Simulation summary

When iron monoantimonide (FeSb) [P6_3/mmc] (ISPIN = 1) is calculated with LAK (remark: doubtful: it includes the strain energy of another functional's geometry), the ΔE relative to the FM-initialized calculation is 494.7 meV per Fe atom.
We ran r2SCAN on Fe3Sn [P63/mmc] (no spin) (remark: doubtful: it includes the strain energy of another functional's geometry) and found that its ΔE relative to the FM-initialized calculation is 1020 meV per Fe atom.
We ran r2SCAN on FeNbO6Pb2 [Pmm2] (ISPIN = 1) (remark: doubtful: it includes the strain energy of another functional's geometry) and found that its ΔE relative to the FM-initialized calculation is 1291 meV per Fe atom.
We ran r2SCAN on iron palladium (FePd) [R-3m] (ferromagnetic (0001) planes stacked antiferromagnetically) (remark: doubtful: it includes the strain energy of another functional's geometry) and found that its ΔE relative to the FM-initialized calculation is 58.57 meV per Fe atom.